First-principles data

DFT-PBE gives ScInGaBN₄ in P2/m (remark: doubtful: it includes the strain energy of another functional's geometry) an enthalpy of formation of -0.5 eV per atom. DFT-PBEsol predicts that CoSnS₃ in R3c (ISPIN = 1) (remark: doubtful: it includes the strain energy of another functional's geometry) has an E − E(FM start) of -12.81 meV per Co atom. HSE06@PBE gives W₂TeO₉ in Cmmm (under +1.5% shear between [100] and [001]) a calculated minimum direct band gap of 3.071 eV. MACE-MPA-0 (machine-learned potential) gives Pt6TeSe5 in R32 an average volume per atom of 20 Å³ per atom. DFT-r2SCAN gives KBiHf2O6 in Amm2 (at 15 GPa) an electron effective mass of 1.03 m0. DFT (LDA) gives Li₄Ru₃NiO₈ in R-3m a magnetic moment of 0.3 μB per atom. DFT-PBE gives TaGe in P63/mmc an average volume per atom of 22 Å³ per atom. DFT (LDA) predicts that CrW in Cmmm has a density of states within about 0.2 eV of the Fermi energy of 0.686 states/eV per atom and a mean carrier speed at the Fermi energy of 5.490 10⁵ m/s. DFT-PBE predicts that Hf₃NiSi₄ in Pm (at p = 7.5 GPa) has a DOS(E_F) of 0.460 states/eV per atom. SevenNet-l3i5 (machine-learned potential) predicts that Sr₂MnFeO₆ in P4/mmm (-0.75% isotropic strain within the (001) plane) has a strain energy per atom of 0.636 meV atom⁻¹ and an average in-plane stress (tensile positive) of -1.169 GPa. DFT-PBEsol gives Nb3Au in Pm-3n (+1.5% uniaxial strain along [110]) a density of states within about 0.2 eV of the Fermi energy of 1.424 states/eV per atom, a strain energy per atom of 1.495 meV atom⁻¹ and an axial stress under uniaxial loading (tensile positive) of 2.177 GPa. DFT-r2SCAN predicts that BaTiGe in P4/nmm ((001)-plane biaxial strain: +1.6%, cell clamped out of plane) has an avg. NN distance r_NN of 2.917 Å, a shortest bond length from Ti to its first coordination sphere of 2.624 Å and a maximum first-shell bond length around titanium of 2.624 Å. RPBE gives RuRhCo₂ in R-3m a magnetic moment of 0.8 μB per atom. r2SCAN+rVV10 predicts that Pb₂SiGe₃ in P3m1 (with the lattice vectors of Sn₂SiGe₃) has a density of states within about 0.2 eV of the Fermi energy of 0.090 states/eV per atom. LDA (VWN) predicts that Rb₂AgSbCl₆ in Fm-3m has a hole effective mass (harmonic mean over directions) of 0.377 m0. DFT-HSE06 gives In₄AsSb₃ in P-4m2 (at p = 3 GPa) a calculated bandgap energy of 0.2 eV.